Simulation summary

With LDA on r2SCAN+rVV10 geometries, we obtain for a free-standing rutile (P42/mnm) TiO₂(100) slab with 6 cation layers (2×2 cell, with 3 HCl taken up on each face per 54 Å² cell) (remark: not checked against measurements; these methods wrongly put other TiO2 phases below rutile) an energy above the bulk rutile polymorph (P42/mnm) plus free HCl at 0 K of -7.4 meV per cation.